Calculated properties

Compound & Space group & Functional & Remark & Energy of mixing from KAuSe2 and KAuS2 in the P4/mbm structure [meV/atom] \\
\hline
KAuSeS & Pmc2$_{1}$ & LDA & doubtful: it includes the strain energy of another functional's geometry & 3.024 \\
K$_{2}$Au$_{2}$Se$_{3}$S & Amm2 & HSE06 & doubtful: it includes the strain energy of another functional's geometry & 4.382 \\